Lu3Hf2N5 in I4/mmm; r²SCAN; ρ: 12.71 g/cm³; E_hull (compound itself excluded from the hull): 27 meV/atom; E_coh per atom: 6.98 eV/atom; DOS at EF: 0.17 per eV per atom